First-principles data

the gas-phase reaction AlMe2(StBu) → AlMe2(SH) + Me2C=CH2 was studied in transition-state theory on r²SCAN-D4//PBE0-D3(BJ) (remark: not checked against measurements), where its log10 of the high-pressure rate constant in s⁻¹ (400 °C) equals -0.8.
the gas-phase reaction ZrCl3(OtBu) → ZrCl3(OH) + Me2C=CH2 was studied in transition-state theory on CCSD(T)//PBE0-D3(BJ) (remark: not checked against measurements), where its log10 of the high-pressure rate constant in s⁻¹ (400 °C) equals -1.8.
the gas-phase reaction SnH3Ph → SnH2 + C6H6 was studied in transition-state theory on ωB97M(2)//PBE0-D3(BJ) (remark: not checked against measurements), where its log10 of the high-pressure rate constant in s⁻¹ (200 °C) equals -11.3, its log10 of the high-pressure rate constant in s⁻¹ (300 °C) equals -6.9 and its log10 of the high-pressure rate constant in s⁻¹ (400 °C) equals -3.9.
the gas-phase reaction In(NMe2)3 → InH(NMe2)2 + MeN=CH2 was studied in transition-state theory on CCSD(T)//PBE0-D3(BJ) (remark: not checked against measurements), where its log10 of the high-pressure rate constant in s⁻¹ (300 °C) equals -1.4 and its log10 of the high-pressure rate constant in s⁻¹ (400 °C) equals 0.8.
Within transition-state theory on PBE0-D3(BJ), the gas-phase reaction TiCl3(OtBu) → TiCl3(OH) + Me2C=CH2 (remark: not checked against measurements) is found to have a log10 of the high-pressure rate constant in s⁻¹ (300 °C) of -1.0 and a log10 of the high-pressure rate constant in s⁻¹ (400 °C) of 1.3.